Computed values

Task: estimate the GGA-PBE result for the (001) surface of Cu (10.9 Å slab).
Answer: electronic DOS in a window of about ±0.2 eV centered on the Fermi energy 0.303 states/eV per atom